When the Ag3Al (11-20) surface [P-6m2] (4.3 Å film) is calculated with HISS, the workfunction is 4.4 eV.
We ran DD-r2SCANH on Zn2HgS3 [P1] and found that its calculated band gap is 1.9 eV.
We ran DFT-LDA on a neutral S-on-Se antisite in Cd2SSe [Pmmn] (32-atom cell) and found that its calculated HOMO-LUMO gap is 0.000 eV.
We ran GGA-PBEsol on a neutral Ti vacancy in Sr2TiTaO6 [Fm-3m] (40-atom cell) and found that its electronic DOS in a window of about ±0.4 eV centered on the Fermi energy is 0.003 states/eV per atom.